Calculated properties

bare a-Al2O3, surface Al atom (bonded to 4 O, and to Cl of the adsorbate; 1.0 Å below the adsorbate-free surface's top heavy atom) beside reacted SiCl4 (split into Cl2Si (on O) and 2 × Cl (on Al)), surface coverage 0.90 nm⁻² / r2SCAN ΔSCF on r2SCAN+rVV10 geometries (remark: its lab check passed, but had no case like this; one small patch, and a learned potential made the glass; other products may be lower) / Al 2p3/2 relative binding energy (substrate line set to zero): 0.74 eV / initial-state part of BE(Al 2p3/2) − BE(substrate Al 2p3/2): 0.75 eV / final-state (screening) contribution to the Al 2p3/2 binding energy shift from the substrate line: -0.01 eV